DFT results

r²SCAN+rVV10 predicts that the etch step (*O)Si(OH)3 + H2O(g) + NH3(g) → *OH + NH3(g) + Si(OH)4(g) (H2O breaking the last Si-O back bond, with NH3 as the proton's relay; once the site has reacted with 2 H2O) on amorphous SiO2 surface with a coverage of 4.1 OH/nm² (at the Si that starts bonded to O at 1.60, O at 1.61, O at 1.63 and O at 1.64 Å, whose 1.63 Å bond breaks, 1.45 nm² cell) (remark: one patch of a glass that a learned potential made; one site of one small amorphous model; the reference surface relaxed to a lower form; the surface is metastable, as it has a lower form) has a ZPE correction to E_a (adsorbed state → TS) of 0.04 eV, a transition-state ZPVE relative to that of the separated reactants of 0.24 eV, an E_coads(with ZPE) − E_coads(without ZPE) for both molecules before reaction of 0.20 eV and a zero-point energy correction to the reaction energy from separated reactants to separated products of 0.00 eV.
r²SCAN+rVV10 gives the reaction CH2* → CH* + H* (decomposition of an adsorbed fragment; the group's H moves to a surface Ge atom that is two bonds from its site) bridging the two atoms of one dimer (Ge and Ge) on otherwise clean Ge(001)-2×1 (2.56 nm² cell) (remark: other bonds change too; the surface rearranged as it relaxed) a ZPE correction to the activation barrier, measured from the start of the path of -0.18 eV.